Simulation summary

2H-GaAs
functional: HSE06@PBE
computed direct gap Eg,dir: 1.117 eV
experimental value: GaAs (cubic, F-43m): band gap = 1.4 eV (298 K)

TaMoSe4 (Cm), sheet, 2 layers
functional: r²SCAN
density of states within about 0.2 eV of the Fermi energy: 0.546 states/eV per atom